amorphous indium gallium zinc oxide with an atomic ratio of In:Ga:Zn = 3:2:1, O atom (of a hydroxyl; neighbours Zn at 2.03 Å (which has 3 O), In at 2.23 Å (6 O); H at 0.985 Å; 0.98 Å from the defect) at interstitial H (charge +1; as a hydroxyl; nearest metals Zn at 2.4 Å, In at 2.6 Å, Zn at 2.8 Å, Ga at 3.2 Å and Ga at 3.4 Å) by r²SCAN with half a core hole (remark: such values missed their lab check; a learned potential made the glass) => shift of the onset of the O K-edge absorption (relative to the same atom without the defect) 1.05 eV, shift of the centroid of the O K-edge absorption (relative to the same atom without the defect) 0.80 eV
bilayer of α-In2Se3-type In2S3 (fourfold side down) on α-In2Se3-type In2S3 (fourfold side up) sliding from AcBbA BcCaB to AcBbA CaAbC stacking, strain: -4% biaxial, stacking order: bottom → top, anions: uppercase by optB86b-vdW (remark: not checked against measurements; a layer's own planes slip at some shifts, so it may keep its form only by symmetry; this method probably binds layers somewhat too strongly) => interlayer binding energy 19.36 meV/Å²